First-principles data

Within HSE06, the Au_{Si}–Cr_{i} pair in silicon (charge 0, spin 3/2, about C3v symmetry, nucleus: Au with 4 Si at 2.32 to 2.50 Å and 1 Cr at 2.61 Å, part of the defect, 2.61 Å from the atom with the most spin) (remark: may be spin-contaminated; sensitive to the k-mesh) is found to have a net spin on the atom (in its Voronoi cell) of -0.221 electrons, a net s spin on the atom (in its PAW sphere) of 0.006 electrons, a net p spin on the atom (in its PAW sphere) of -0.111 electrons and a net d spin on the atom (in its PAW sphere) of -0.036 electrons.

Within PBEsol on HSE06 geometries, a Nb_{Si} center in 4H-silicon carbide (4H polytype, charge 0, spin 1/2, on the quasi-cubic site of Si, about C1 symmetry, nucleus: Si with 4 C at 1.86 to 1.89 Å, 3.21 Å from the atom with the most spin) (remark: not fully relaxed) is found to have a net spin on the atom (in its Voronoi cell) of 0.021 electrons.

The Sc_{Hf}–Sn_{Hf} pair in monoclinic hafnium oxide (P21/c) (charge 0, spin 1/2, about C1 symmetry, nucleus: Hf with 7 O at 2.03 to 2.21 Å, 2.14 Å from the atom with the most spin) was studied in HSE06, where its net spin on the atom (in its Voronoi cell) equals -0.013 electrons, its net s spin on the atom (in its PAW sphere) equals -0.001 electrons, its net p spin on the atom (in its PAW sphere) equals -0.001 electrons and its net d spin on the atom (in its PAW sphere) equals -0.013 electrons.

The Sc_{Al}–Ti_{Al} pair in aluminum nitride (charge 0, spin 1/2, about Cs symmetry, nucleus: Al with 4 N at 1.88 to 1.91 Å, 2.98 Å from the atom with the most spin, mean of 2 alike) was studied in PBEsol on HSE06 geometries, where its net spin on the atom (in its Voronoi cell) equals 0.005 electrons.

Within PBEsol on HSE06 geometries, the Ti_{Zr}–F_{i} pair in monoclinic zirconia (P21/c) (charge -2, spin 1/2, about C1 symmetry, nucleus: F with 3 Zr at 2.21 to 2.38 Å and 5 O at 2.30 to 2.53 Å, part of the defect, 3.26 Å from the atom with the most spin) is found to have a net spin on the atom (in its Voronoi cell) of 0.005 electrons.

Within r2SCAN on HSE06 geometries, the Si_{Hf}–Si_{Hf} pair in zircon-type hafnium silicate (charge +1, spin 1/2, about C1 symmetry, nucleus: Hf with 8 O at 1.98 to 2.35 Å, 2.35 Å from the atom with the most spin) is found to have a net spin on the atom (in its Voronoi cell) of -0.009 electrons.

The N_{O}–N_{O} pair in HZO (Pc) (polar orthorhombic phase, Hf and Zr in alternate (001) planes, charge -1, spin 1/2, on the O site with 2 Hf and 1 Zr at a mean 2.11 Å and the O site with 2 Hf and 2 Zr at a mean 2.19 Å, about C1 symmetry, nucleus: Hf with 1 N at 2.10 Å and 6 O at 2.11 to 2.25 Å, 2.1 Å from the atom with the most spin) was studied in PBEsol on HSE06 geometries (remark: this charge is never the stable one), where its net spin on the atom (in its Voronoi cell) equals 0.002 electrons.

Within DD-PBE0 on HSE06 geometries, the N_{O}–Zr_{La} pair in hexagonal lanthanum oxide (charge +3, spin 1/2, on the O site with 4 La at a mean 2.39 Å, about C1 symmetry, nucleus: La with 6 O at 2.33 to 2.74 Å and 1 N at 2.57 Å, 2.57 Å from the atom with the most spin) is found to have a net spin on the atom (in its Voronoi cell) of -0.003 electrons.

The C_{O}–Ga_{Al} pair in α-alumina (R-3c) (charge -1, spin 1/2, about C1 symmetry, nucleus: C with 1 Ga at 1.86 Å and 3 Al at 1.89 to 1.98 Å, part of the defect and with the most spin) was studied in r2SCAN on HSE06 geometries, where its net spin on the atom (in its Voronoi cell) equals 0.739 electrons.

Within r2SCAN on HSE06 geometries, the Ge_{Ga}–Mn_{Ga} pair in gallium nitride (charge +1, spin 2, about C1 symmetry, nucleus: Mn with 4 N at 1.92 to 2.08 Å, part of the defect and with the most spin) is found to have a net spin on the atom (in its Voronoi cell) of 3.727 electrons.

Within r2SCAN on HSE06 geometries, the Si_{In}–V_{In} pair in indium phosphide (charge -1, spin 1/2, about C1 symmetry, nucleus: In with 4 P at 2.55 to 2.57 Å, 2.56 Å from the atom with the most spin) is found to have a net spin on the atom (in its Voronoi cell) of 0.002 electrons.

Within PBEsol on HSE06 geometries, the P_{Si}–P_{Si} pair in sinoite (disilicon dinitride oxide) (charge +1, spin 1/2, about C1 symmetry, nucleus: P with 3 N at 1.66 to 1.67 Å, part of the defect and with the most spin) (remark: this charge is never the stable one) is found to have a net spin on the atom (in its Voronoi cell) of 0.435 electrons.

Within HSE06, the N_{As}–O_{As} pair in gallium arsenide (charge 0, spin 1/2, about Cs symmetry, nucleus: Ga with 1 N at 2.03 Å and 3 As at 2.48 to 2.50 Å, 3.38 Å from the atom with the most spin) (remark: this charge is never the stable one) is found to have a net spin on the atom (in its Voronoi cell) of 0.014 electrons, a net s spin on the atom (in its PAW sphere) of 0.005 electrons, a net p spin on the atom (in its PAW sphere) of 0.009 electrons and a net d spin on the atom (in its PAW sphere) of 0.003 electrons.

Within DD-PBE0 on HSE06 geometries, Os on Sn's site in rutile SnO2 (P42/mnm) (charge +1, spin 3/2, about D2h symmetry, nucleus: Sn with 6 O at 2.05 to 2.12 Å, 3.72 Å from the atom with the most spin, mean of 4 alike) is found to have a net spin on the atom (in its Voronoi cell) of 0.003 electrons.